Pt5SSe4Te5 (P3m1), neutral Te vacancy (site 4 of 5), 45-atom cell, from the pure elements
functional: optB88-vdW
remark: doubtful: it includes the strain energy of another functional's geometry
formation energy: 1.03 eV

Ca3N2 (C2/m)
functional: r²SCAN+D4
calculated smallest direct gap: 2.029 eV
experiment: Ca3N2 (α, anti-bixbyite, Ia-3): band gap = 1.55 eV

Y₃Fe₄Si₄ (I4̄3m), neutral Y-on-Fe antisite defect, supercell size: 33 atoms
functional: HISS
density of states within about 0.4 eV of the Fermi level: 0.362 states/eV per atom

YPt₂B₂C (I4/mmm)
functional: GGA-PBEsol
elastic constant C33: 382.6 GPa
elastic constant C44: 61.67 GPa
Poisson's ratio (Hill average): 0.324

AgIn₂ (Fm3̄m)
functional: MS-PBEl
remark: doubtful
density of states within about 0.4 eV of the Fermi level: 0.340 states/eV per atom

LaRu (P6₃/mmc)
functional: PET-MAD-S 1.6 (machine-learned potential)
shear modulus (Hill average): 13.79 GPa
Young's modulus (Hill average): 39.09 GPa
elastic constant C11: 102.2 GPa
elastic constant C12: 65.65 GPa
elastic constant C13: 49.97 GPa
elastic constant C33: 183.9 GPa

TiMo₃S₈ (Pmm2)
functional: r²SCAN+D3(BJ)-ATM
density of states within about 0.4 eV of the Fermi level: 0.274 states/eV per atom

ordered PbS₀.₂₅Se₀.₅Te₀.₂₅ (P4/mmm)
functional: SevenNet-0 (machine-learned potential)
formation energy: -0.51 eV per atom

C2HO2 (P21/m), Br substituting for O (site 4 of 4), 1 in 16
functional: rev-vdW-DF2
net spin moment of the cell: 1 μB
largest spin moment on one atom: 0.257 μB

FeIn2Se4 (I-42m), (101) surface, 10.3 Å film
functional: r²SCAN+rVV10
remark: doubtful: it includes the strain energy of another functional's geometry
surface energy: 0.59 J/m²

SnGe5 (P-3m1), neutral Ge vacancy (site 5 of 5), 36-atom cell
functional: HSE
density of states within about 0.4 eV of the Fermi level: 0.161 states/eV per atom

Ba₂PbB₆O₁₂ (R3̄), neutral native Pb interstitial, supercell size: 42 atoms
functional: HSE
largest shift of a host atom: 1.459 Å

Mg₃VO₄ (Pm3̄m)
functional: r²SCAN
largest spin moment on one atom: 2.558 μB

IrSn (Cmcm)
functional: vdW-DF-C09
density of states within about 0.4 eV of the Fermi level: 0.438 states/eV per atom

HfZr₂Se₂Te₄ (Cm)
functional: r²SCAN+D3(BJ)
mean spacing of the layers: 6.616 Å

TiV₃Pd₈ (C2/m)
functional: r²SCAN
mean distance from V to its 12 nearest neighbours: 2.715 Å
mean distance from Ti to its 12 nearest neighbours: 2.745 Å

TaMoRuCo₅ (Amm2)
functional: HSE
calculated band gap: 0.00 eV

MnGa₅ (I4/mcm), Zn substitutional on Ga (9-fold site), sublattice concentration 1/20
functional: PBEsol+DMFT
largest lasting moment of a d shell in the paramagnet: 2.239 μB
largest instantaneous moment of a d shell: 2.765 μB

Bi4Sb2Se3Te6 (P3m1), neutral Bi vacancy (site 1 of 4), 45-atom cell
functional: r²SCAN+D3(BJ)
mean outward shift of the defect site's first shell of neighbours: -0.069 Å
largest shift of a host atom: 0.262 Å

cubic SrTiO3 (Pm-3m), Ir substituting for Ti, 1 in 8
functional: r²SCAN+rVV10
substitution energy: 8.22 eV

scheelite CeNbO₄(001) slab, 11.2 Å thick film
functional: TASK
largest spin moment on one atom: 0.999 μB

VMoO₅ (P4/n), F substitutional on O (1-fold site), with 10% fluorine
functional: B1WC
calculated gap between filled and empty levels: 0.000 eV
net spin moment of the cell: 3 μB
largest spin moment on one atom: 1.849 μB

Y₆SbP₂S₃ (P1̄), C substitutional on S (site 2 of 2), sublattice concentration 1/9
functional: HSE12s
density of states within about 0.4 eV of the Fermi level: 0.244 states/eV per atom

Rh₅Zn (P4/mmm)
functional: r²SCAN
calculated band gap: 0.00 eV